{"formula": "[Ru(HSO4)(H2O)5]+ in aqueous media", "case": "octahedral, singlet, ligand bound by 1 sulfuryl O, protonated at sulfuryl O; ligand, in any protonation state: sulfate", "xc": "B3LYP-D4/C-PCM with no outer waters", "d(Ru–O_sulfuryl) [Å]": 2.139, "shortest bond distance between ruthenium and an aqua ligand [Å]": 2.124, "longest Ru–water bond distance [Å]": 2.157}